Calculated properties

1. Ni deposited on Ni(111) by thermal ALD, precursor Ni(dmap)2, co-reactant O2, doses: 10 Pa for 2 s then 100 Pa for 10 s, with 5 s purges, dmap: 1-dimethylamino-2-propoxide: a mean-field microkinetic model on r²SCAN+rVV10//rev-vdW-DF2 (worse than guessing on published processes) (remark: this model missed its lab check; the growth of metal is probably false, as such processes give oxides; the model has no sink for the precursor's carbon, so any that stays limits growth; no sign that the precursor is stable; saturation is unsure, as dense layers rebuild the surface) upper temperature limit of the ALD window (scanned from 50 to 400 °C) 400 °C